DFT results

We ran r2SCAN+U on SrCr(AsO4)2 (space group C2/m) and found that its electric field gradient V$_{zz}$ at Sr is -9.20 ×10²¹ V/m², its quadrupole asymmetry parameter for strontium is 0.31, its modulus of the strontium nuclear quadrupole coupling e²Qq/h is 67.8 MHz, its highest zero-field quadrupole resonance frequency of the Sr nuclei is 11.2 MHz, its electric field gradient V$_{zz}$ at Cr is 7.23 ×10²¹ V/m² and its quadrupole asymmetry parameter for chromium is 0.79.
We ran r2SCAN+rVV10 on USn$_{2}$Se$_{4}$ (space group #55) and found that its n(Se 4p) per atom summed over filled states is 4.4 and its occupied Se 4p band center relative to the valence band maximum is -2.86 eV.
We ran r2SCAN on Mg$_{2}$Pd$_{3}$Zn$_{4}$ (space group #12) and found that its bare plasma frequency ω$_{pl}$ is 6.17 eV, its RMS Fermi velocity is 8.80 ×10⁵ m/s, its product of resistivity and mean free path is 11.9 ×10⁻¹⁶ Ω m², its lowest plasma frequency ω$_{p}$ is 5.79 eV, its plasma frequency along the direction where it is highest is 6.49 eV and its ρ × λ (best axis) is 11.0 ×10⁻¹⁶ Ω m².
When Y2AgSb4 (space group P-4m2) is calculated with r2SCAN+rVV10, the width of the energy range where the principal components of Re ε differ in sign is 0.00 eV and the absorptive part ε$_{2}$ of the interband dielectric function averaged from 800 to 2500 nm is 22.
When CeTh2O6 (space group P-3m1) is calculated with r2SCAN, the valence-band hole effective mass within the ab plane is 1.6 mₑ and the m*$_{h}$,∥c is 1.4 mₑ.
We ran r2SCAN on Zn3Ga2Cr12Se24 (space group I-4m2) and found that its spin splitting between the valence band edges is 0.16 eV and its spin splitting between the conduction band edges is 0.43 eV.
We ran r2SCAN+U on CsBa$_{2}$NpO$_{5}$ (space group #71) and found that its theoretical bandgap is 1.94 eV.
We ran r2SCAN on K$_{2}$AmF$_{7}$ (space group #15) and found that its average Bader charge of K is 0.91 e, its average Bader charge of Am is 2.91 e and its average Bader charge of F is -0.68 e.